When Hf6CoZn2 (P-62m) is calculated with r2SCAN, the Hf–Co nearest-neighbor distance is 2.53 Å and the Hf–Zn nearest-neighbor distance is 2.88 Å.